Formula	Symmetry	Case	Method	Remark	Hole mass (harmonic mean over directions) [m_e]
calcite-type GaBO₃	No. 167	+2% biaxial strain in the (10-10) plane	mBJ	doubtful	1.880